formula  space group  case  method  remark  E_f [eV per atom]
monoclinic ordered Al0.5In0.25Ga0.25N  Cm, #8  -  PBEsol  doubtful: it relaxed to a cell whose proportions differ from the given one's by over 8%  -0.86
tetragonal NaMg2AlS4  I-42m, #121  -  PET-MAD-S 1.6 (machine-learned potential)  -  -1.55
tetragonal Sc5NiAg4  P4/mmm, #123  -  PET-OMat-S (machine-learned potential)  -  -0.32
monoclinic ordered Sn1.75Si0.25GeC  Cm, #8  -  PBEsol  -  0.50
orthorhombic KCd2F5  Immm, #71  -  r2SCAN  -  -2.60
monoclinic ordered CsPbI1.75Cl1.25  Pm, #6  -  r²SCAN+D3(BJ)  doubtful: it includes the strain energy of another functional's geometry  -1.57
monoclinic Cu4In3Sn3BiSb  Pm, #6  -  MACE-MPA-0 (machine-learned potential)  -  0.03
orthorhombic Ba2Pt4Cu5Au  Cmmm, #65  -  PET-OMAD-S (machine-learned potential)  -  -0.26
Rh2Pd  I4/mmm  -  PBEsol  -  0.06
trigonal Au3CuIn2Sn6  P-3m1, #164  -  r2SCAN  -  -0.03
monoclinic CdHg2S3  Cc, #9  -  HSE06  -  -0.43
monoclinic Y6Ru8BiSb  P2/m, #10  -  PET-OMat-S (machine-learned potential)  -  -0.25
V4Ni5  I4/mmm  -  PBEsol  -  -0.15
Ba3Pb5Si4O16  Pm  -  MACE-MPA-0 (machine-learned potential)  -  -2.44
Mg3Y3ZnSi2  P-62m  -  PBEsol  -  -0.55
monoclinic RbGeF2Cl  P21/m, #11  -  optB88-vdW  doubtful: it includes the strain energy of another functional's geometry  -2.28
Ca2Mg2Cu  R-3m  -  r2SCAN  -  -0.04
monoclinic NbFeSe2  P21/c, #14  2D form, 1 layer  rVV10  -  -0.41
monoclinic Zr3MoC2N2  Cm, #8  -  r²SCAN-L  doubtful: it includes the strain energy of another functional's geometry  -1.16
rhombohedral Mn3Fe3Co5Si5  R3m, #160  -  r2SCAN  -  -0.37
trigonal Rh2NiZn3  P-3m1, #164  -  HSE06  doubtful: it includes the strain energy of another functional's geometry  -0.47
rhombohedral SrIrRh2Ga4  R-3m, #166  -  HSE06  doubtful: it includes the strain energy of another functional's geometry  -0.70
Pd6Au5In  Immm  -  HSE06  doubtful: it includes the strain energy of another functional's geometry  -0.31
Fe8Co  I4/mmm  -  r2SCAN  doubtful: it includes the strain energy of another functional's geometry  -0.04